Within PBEsol on r2SCAN geometries, potassium on the nickel site in NiSi [Pnma] (remark: not checked against measurements) is found to have a K impurity formation energy, referenced to bulk K and bulk Ni of 7.34 eV.

Rhodium on the aluminum site in YAl₃N₄ [Cm] (an ordered alloy, on the 2a site with 4 N neighbours at a mean 1.95 Å) was studied in DD-RSH-CAM, where its d_min(Rh–N), q = -1 equals 2.14 Å, its Rh dopant offset from the lattice site at q = -1 equals 0.09 Å, its d_min(Rh–N), q = -2 equals 2.18 Å and its Rh dopant offset from the lattice site at q = -2 equals 0.09 Å.

a regular Si-O bond adjacent to the HfO₂/Si(001) interface (0.4 Å into the Si from interface 1, the upper (001) face of Si against HfO2, total charge 0, reaction: among the atoms of Si-O + HF, a step that breaks Si-O, Hf-O, O-Hf, O-H, Hf-F, Hf-O, O-Hf, Hf-O and Hf-F and forms Si-F, O-H, O-Hf, O-Hf, Hf-O, Hf-O and O-Hf) was studied in HSE06 hybrid DFT (remark: one path at one site in one model; a more direct path may be much lower; may include a change elsewhere in the stack; not checked against measurements), where its ETS relative to neutral site + HF(g) equals 1.93 eV.

Within HSE06 hybrid DFT, nickel on the zinc site in sphalerite (ZnS) (in its lowest form at each charge) (remark: not checked against measurements) is found to have a relaxation volume in charge state -1 with the Fermi level at the valence band maximum of -4.4 Å³, a ΔV_rel (q = -1, EF = EC) of -14.5 Å³, a formation energy shift per percent of tensile biaxial (001) strain, q = -1, at EF = EV of 17 meV/%, a strain sensitivity of the defect formation energy under [110] uniaxial tensile stress, signed minimum over orientations (q = -1, Fermi level at VBM) of 3 meV/% and a maximum strain derivative of the defect formation energy over orientations, uniaxial tension along [110], charge state -1, Fermi level at the VBM of 14 meV/%.

A gain peak (mostly the O-H stretch of hydrogen-bonded OH bonded to Si; the higher in wavenumber of 2 such) in the infrared difference spectrum (after less before, reacting groups only, field normal to the surface, 20 cm-1 line width) of the step O-H* + Hf(OiPr)4 → O-Hf(OiPr)3* + iPrOH on α-cristobalite SiO2(101) with 4.9 single silanols per nm² (1.6 nm² cell) was studied in r2SCAN+rVV10 (remark: not checked against measurements; the product may have lower forms), where its ΔIIR gained per cell (equal-height single line) equals 200 km/mol.

Within DFT (PBEsol), a single zirconium adatom at an A-type step, with its square microfacet, on Pt(111) (remark: the same calculation in r2SCAN+rVV10 missed its lab check on barriers; the adatom is metastable, as it's lower once it enters or rearranges the surface) is found to have an activation energy for adatom hopping on the upper terrace of 0.171 eV, an activation energy for adatom hopping along the foot of the step of 0.767 eV, a hopping barrier for interlayer transport down the step, measured from the upper-edge site of 0.976 eV, an Ehrlich–Schwoebel barrier for hopping (step-descent saddle energy minus terrace saddle energy) of 0.835 eV, a step-edge exchange barrier for downward transport, referenced to the adatom at the upper edge of 0.120 eV and an excess energy of the exchange-descent transition state over the terrace-diffusion transition state of -0.021 eV.

An interstitial chromium atom in Ge (at the measured lattice, charge +1, spin 5/2, about Td symmetry, nucleus: Cr with 10 Ge at 2.57 to 2.86 Å, part of the defect and with the most spin) was studied in r2SCAN on HSE06 geometries (remark: not checked against measurements), where its ⁵³Cr quadrupolar coupling constant CQ equals 0.00 MHz.

antipolar orthorhombic (Pbca) HfO2 with Na on 6.25% of the cation sites and compensating vacancies on 4.69% of the O sites (stress-free, one quasi-random Hf30Na2O61 cell) was studied in HSE06 on r2SCAN+rVV10 geometries (remark: not checked against measurements), where its HOMO energy relative to the polar Pca2_1 phase, anion-aligned equals -0.12 eV and its conduction-band offset relative to the polar Pca21 phase (anion-aligned) equals -0.05 eV.

Within r2SCAN+rVV10, a loss peak (mostly the Ge-H stretch of GeH bonded to three Si) in the infrared difference spectrum (after less before, reacting groups only, field normal to the surface, 20 cm-1 line width) of the step H* + H* → H2(g) (at an adatom and the nearest rest atom (Si-H and Ge-H)) on otherwise clean Si(111)-2×2 with adatoms (1.5 nm² cell) (remark: the product may have lower forms) is found to have a harmonic vibrational frequency of 2072 1/cm.

The reaction CoCp(CO)2 → Co(C5H5)(CO)* + CO* (dissociative adsorption) on Pd(111) surface, no adsorbates or surface termination groups (1.05 nm² cell) was studied in r2SCAN+rVV10 (remark: r2SCAN+rVV10's magnetism here may be an artefact), where its Bader charge on the reacting Pd atom in the transition state equals 0.04 e, its Bader charge on the reacting Co atom in the transition state equals 0.68 e and its Bader charge on the reacting C atom in the transition state equals 0.83 e.

Within LAK on r2SCAN geometries, an O atom (bonded to 2 Ga and 1 Zn; 2.73 Å from the defect) at an O vacancy (charge 0; the missing O was bonded to 2 Ga and 1 Zn; nearest metals Ga at 1.4 Å, Zn at 1.9 Å, Ga at 2.0 Å, Ga at 3.3 Å and Ga at 3.4 Å) in amorphous Ga-Zn oxide (Ga:Zn = 1:1) (remark: such values missed their lab check; a learned potential made the glass) is found to have a ¹⁷O NMR quadrupolar coupling parameter C_Q of 3.88 MHz.

Within r2SCAN+rVV10, an N atom (bonded to H, C and Si, and to Ta of the surface; one of 2 alike) of intact adsorbed SiH2(NHtBu)2 on distorted, bare (100) slab of cubic TaN (coverage 0.65 per nm²) (remark: the thin slab distorts; the surface is metastable, as it has a lower form) is found to have a bond distance R(N–H) of 1.02 Å, a bond distance R(N–C) of 1.51 Å, a bond distance R(N–Si) of 1.80 Å, a N–Ta(surf) bond length of 2.44 Å and a height above the topmost non-hydrogen atom of the adsorbate-free surface of 1.7 Å.

Within LC-ωPBE-D3(BJ)/SMD//B3LYP-D4 with no outer waters, the aqueous conversion of [Ba(C6H4O2)(OH)(H2O)6]⁻ (distorted capped square antiprismatic, singlet, ligand bound by 2 phenolic O) to [Ba(C6H4O2)(OH)(H2O)5]⁻ (dodecahedral, singlet, ligand bound by 2 phenolic O) (balanced by liquid water; ligand, in any protonation state: catecholate) (remark: not checked against measurements) is found to have a standard Gibbs free energy change at 25 °C of 0.6 kJ/mol.

Within HISS, hydrogen interstitial (H_i) in amorphous In-Zn oxide with In:Zn = 1:5 (remark: a learned potential made the glass; not checked against measurements; some of its traps are shallow in r2SCAN, and may ionise in a larger cell) is found to have a standard deviation across sites of the energy of a hydroxyl next to two trapped electrons relative to the hydride in charge state -1 of 0.50 eV.

A Si atom (in a molecule with no bond to the surface; bonded to N and 3 C) of intact adsorbed trimethyl(pyrrolidino)silane on H/Ru(0001) (1 ML, fcc hollow) (coverage 0.99 per nm²) was studied in r2SCAN on r2SCAN+rVV10 geometries, where its ground-state Bader charge of Si equals 2.87 e.

Within HSE06 hybrid DFT, polar orthorhombic (Pca21) Hf0.5Zr0.5O2 with La on 6.25% of the cation sites, Y on 6.25% of the cation sites and compensating vacancies on 3.12% of the O sites (stress-free, one quasi-random Hf14Zr14La2Y2O62 cell, single domain, axis 1 the long one and 3 along the polarization as counted from fluorite) (remark: not checked against measurements) is found to have a C11 of 306 GPa, a C22 of 372 GPa, a C33 of 378 GPa, a C23 of 130 GPa, a C13 of 103 GPa and a C12 of 125 GPa.